clean (10-10) surface of β-Si3N4, surface N atom (bonded to 2 Si, and to Si of the adsorbate; level with the adsorbate-free surface's top heavy atom; one of 2 alike) beside reacted SiCl4 (split into Cl2Si (on N) and 2 × Cl (on Si)), coverage 0.76 per nm² by r2SCAN+rVV10 (remark: other products may be lower) → distance from N to its nearest bonded Si neighbour 1.74 Å, maximum bond distance r_max(N–Si) 1.75 Å, surface–adsorbate N–Si bond length 1.73 Å